DFT results

## Nb2Te3 (C2/m), at 600 K
r2SCAN+rVV10 results
median free path of the heat carriers: 11 nm
median phonon group velocity (heat-carrying modes): 1.9 km/s
median τ of heat-carrying phonons: 5.0 ps

## CoRhAsO6 (P-31c), at 300 K
r2SCAN+U results
median free path of the heat carriers: 53 nm
median phonon group velocity (heat-carrying modes): 3.5 km/s
median τ of heat-carrying phonons: 14 ps

## MgGaAlTe4 (#82), absolute temperature 600 K
r2SCAN+rVV10 results
median free path of the heat carriers: 40 nm
median phonon group velocity (heat-carrying modes): 1.8 km/s
median τ of heat-carrying phonons: 20 ps

## AuGaS2 (R-3m), at 300 K
r2SCAN results
median free path of the heat carriers: 63 nm
median phonon group velocity (heat-carrying modes): 2.8 km/s
median τ of heat-carrying phonons: 22 ps